With GGA-PBEsol, we obtain for Al2VHf in P4/mmm a ΔHf of -0.23 eV per atom.

Calculations on CdMgLi2P2 in P-4m2 with PET-MAD-S 1.6+D3(BJ) (machine-learned potential) yield a ΔHf of -0.76 eV per atom.

Calculations on VTa2HfC2 in Pm with r2SCAN-L (remark: doubtful: it includes the strain energy of another functional's geometry) yield a ΔHf of -0.59 eV per atom.

Calculations on HgAg2GeS4 in I-42m with HSE06 yield a ΔHf of -0.31 eV per atom.

With MS0, we obtain for AgRbS in P-6m2 a ΔHf of -0.69 eV per atom.

Calculations on Zn4AuCu3 in P4/mmm with MS-B86bl (remark: doubtful: it includes the strain energy of another functional's geometry) yield a ΔHf of -0.13 eV per atom.

Calculations on Hf2MoPt in Fm-3m with HSE06 (remark: doubtful: it includes the strain energy of another functional's geometry) yield a ΔHf of -0.70 eV per atom.

Calculations on AgCa2GaSe4 in I-42m with AM05 (remark: doubtful: it includes the strain energy of another functional's geometry) yield a ΔHf of -1.03 eV per atom.